| Crystal | Space group | Case | Theory | Remark | Result |
|---|---|---|---|---|---|
| NiCu₅Al₄ | P3m1 | In_Al (site 2 of 4), 8.33% In doping | r²SCAN | - | near-Fermi-level density of states (DOS, window half-width ≈ 0.4 eV) 0.430 states/eV per atom; spin polarisation in the vicinity of the Fermi level -19.57 %; largest atomic spin magnetic moment 0.460 Bohr magnetons |
| TiCo | Pnma | - | r²SCAN | - | near-Fermi-level density of states (DOS, window half-width ≈ 0.4 eV) 0.825 states/eV per atom |
| Sc₂NiAl₈ | P4/mmm | Lu_Sc, substituted fraction x = 1/8 | GGA-PBEsol | - | near-Fermi-level density of states (DOS, window half-width ≈ 0.4 eV) 0.328 states/eV per atom |
| BaMg2PtSi | I4mm | neutral Pt vacancy, 25-atom cell | GGA-PBEsol | doubtful: the average over energy may be far from the value at the Fermi level itself, and can even change the other way | near-Fermi-level density of states (DOS, window half-width ≈ 0.4 eV) 0.439 states/eV per atom |
| Hf₂Ge | I4/mcm | Ba_Hf, substituted fraction x = 1/16 | GGA-PBEsol | - | near-Fermi-level density of states (DOS, window half-width ≈ 0.4 eV) 0.585 states/eV per atom |
| BaPd2PAs | I4/mmm | neutral P vacancy, 30-atom cell | r²SCAN | - | near-Fermi-level density of states (DOS, window half-width ≈ 0.4 eV) 0.376 states/eV per atom |
| Fe9ReGe8 | P-62m | far pair | GGA-PBEsol | - | near-Fermi-level density of states (DOS, window half-width ≈ 0.4 eV) 0.843 states/eV per atom; spin polarisation in the vicinity of the Fermi level -40.11 %; total spin magnetic moment of the cell 20.4 Bohr magnetons; largest atomic spin magnetic moment 1.512 Bohr magnetons |
| Y₃Ru₂Al₉ | Immm | Al_Y× (17-fold site), simulation box of 28 atoms | HSE06 | doubtful: the average over energy may be far from the value at the Fermi level itself, and can even change the other way | near-Fermi-level density of states (DOS, window half-width ≈ 0.4 eV) 0.304 states/eV per atom |
| SnGe3Si | Imm2 | neutral Si-on-Ge antisite (site 3 of 6), 30-atom cell | TASK | - | near-Fermi-level density of states (DOS, window half-width ≈ 0.4 eV) 0.013 states/eV per atom |
| Hf₃Te₂ | I4/mmm | Na_Hf (13-fold site), substituted fraction x = 1/15 | MS-B86bl | - | near-Fermi-level density of states (DOS, window half-width ≈ 0.4 eV) 0.526 states/eV per atom |
| B2 CoGa | - | Ca_Ga, 25% Ca doping | MS2 | - | near-Fermi-level density of states (DOS, window half-width ≈ 0.4 eV) 0.368 states/eV per atom |
| V₃Cr₅ | P4/mmm | - | LDA | - | near-Fermi-level density of states (DOS, window half-width ≈ 0.4 eV) 0.722 states/eV per atom |
| Sc₂TiSnN | P4/mmm | Fe_Sn, 12.5% Fe doping | GGA-PBEsol | - | near-Fermi-level density of states (DOS, window half-width ≈ 0.4 eV) 0.752 states/eV per atom; spin polarisation in the vicinity of the Fermi level 2.68 %; largest atomic spin magnetic moment 1.985 Bohr magnetons |
| TaNbW₂ | P4/mmm | Hf_Ta, substituted fraction x = 1/8 | GGA-PBEsol | - | near-Fermi-level density of states (DOS, window half-width ≈ 0.4 eV) 0.761 states/eV per atom |
| Pt4GeSi | P4/mmm | - | r²SCAN | - | near-Fermi-level density of states (DOS, window half-width ≈ 0.4 eV) 0.254 states/eV per atom |
| PtSeTe | P-3m1 | V_Pt× (next to 6 Te), simulation box of 36 atoms | r2SCAN+D3(BJ) | - | near-Fermi-level density of states (DOS, window half-width ≈ 0.4 eV) 0.382 states/eV per atom |
| Nb₃Rh | Pm-3n | - | v2-sregTM | - | near-Fermi-level density of states (DOS, window half-width ≈ 0.4 eV) 0.909 states/eV per atom |
| Rh₂Pt | I4/mmm | - | LDA | - | near-Fermi-level density of states (DOS, window half-width ≈ 0.4 eV) 1.548 states/eV per atom |
| Sc₂HfB₆ | P6/mmm | Hf_Sc×, simulation box of 27 atoms | rMS-RPBEl | - | near-Fermi-level density of states (DOS, window half-width ≈ 0.4 eV) 0.218 states/eV per atom |
| Zn2Cu2Sn3SiP8 | C2 | - | r²SCAN | - | near-Fermi-level density of states (DOS, window half-width ≈ 0.4 eV) 0.366 states/eV per atom; ΔH_mix relative to Zn₄Sn₃SiP₈ (C2) and Cu₄Sn₃SiP₈ (C2) 16.68 meV atom⁻¹ |
| La₂Ir₄SbAs₃ | P-4m2 | - | MS0 | - | near-Fermi-level density of states (DOS, window half-width ≈ 0.4 eV) 0.502 states/eV per atom |
| Ba3Ti2InO9 | P-3m1 | neutral Ba vacancy (site 1 of 2), 30-atom cell | GGA-PBEsol | - | near-Fermi-level density of states (DOS, window half-width ≈ 0.4 eV) 0.585 states/eV per atom; spin polarisation in the vicinity of the Fermi level -45.82 %; total spin magnetic moment of the cell 3.958 Bohr magnetons; largest atomic spin magnetic moment 0.426 Bohr magnetons |
| enargite-type Cu₃SbS₄ | - | Co_Cu (site 1 of 2), substituted fraction x = 1/12 | r²SCAN | - | near-Fermi-level density of states (DOS, window half-width ≈ 0.4 eV) 0.422 states/eV per atom |
| β-molybdenum digermanide | I4/mmm | Er_Mo, substituted fraction x = 1/9 | r²SCAN | doubtful | near-Fermi-level density of states (DOS, window half-width ≈ 0.4 eV) 0.331 states/eV per atom |
| tricopper silicide | C2/m | Zn_Si, substituted fraction x = 1/8 | r²SCAN | - | near-Fermi-level density of states (DOS, window half-width ≈ 0.4 eV) 0.276 states/eV per atom |
| 2H-TaS2 | P63/mmc | Sb substituting for S, 1 in 16 | rVV10 | doubtful: the cells may differ in a second way, such as a distortion that only some of them made, so their differences needn't come from the stated change | near-Fermi-level density of states (DOS, window half-width ≈ 0.4 eV) 0.657 states/eV per atom |
| CaCu₂O₃ | Pmmn | In_Ca, substituted fraction x = 1/8 | HISS | - | near-Fermi-level density of states (DOS, window half-width ≈ 0.4 eV) 0.208 states/eV per atom |
| MgMoPt₆ | P4/mmm | - | r²SCAN | - | near-Fermi-level density of states (DOS, window half-width ≈ 0.4 eV) 0.653 states/eV per atom |
| Pt₃Al | P4/mbm | Zr_Al, substituted fraction x = 1/8 | mBEEF | - | near-Fermi-level density of states (DOS, window half-width ≈ 0.4 eV) 0.527 states/eV per atom |
| Ta2TiO6 | P42/mnm | - | TM | - | near-Fermi-level density of states (DOS, window half-width ≈ 0.4 eV) 0.454 states/eV per atom; spin polarisation in the vicinity of the Fermi level 20.42 %; largest atomic spin magnetic moment 0.907 Bohr magnetons |
| Ca₃LaPt₈ | P3m1 | - | HSE06 | - | near-Fermi-level density of states (DOS, window half-width ≈ 0.4 eV) 0.417 states/eV per atom |
| ruthenium(III) iodide | P-31m | V_I×, simulation box of 24 atoms | HSE06+D3(BJ) | - | near-Fermi-level density of states (DOS, window half-width ≈ 0.4 eV) 0.167 states/eV per atom; spin polarisation in the vicinity of the Fermi level -81.80 %; total spin magnetic moment of the cell 5 Bohr magnetons; largest atomic spin magnetic moment 0.801 Bohr magnetons |